When a (111)-oriented L12 Fe3Pt surface (#221) (6.4 Å film) is calculated with GGA-PBE, the work function is 4.8 eV.